Compound  Symmetry  Functional  ΔEf [eV atom⁻¹]
Y3NiGa3Si2  P-62m  DFT (PBEsol)  -0.8